isolated slab with 6 metal-atom layers built from bulk ferroelectric Pca21 Hf₀.₅Zr₀.₅O₂ in the (001) orientation, polar axis c, Hf and Zr in alternate planes, 1×2 cell, with 2 × (OH⁻ added on the positive face and H⁺ added on the negative face), doped with 1 La for Hf and 1 interstitial H per 53 Å² cell, dopants in the outermost cation layer at the polarization's negative face by LDA on r2SCAN+rVV10 geometries (remark: not checked against measurements; sensitive to the arrangement of H) -> change on doping in the vacuum-level step (polarization's positive face minus polarization's negative face) 0.48 eV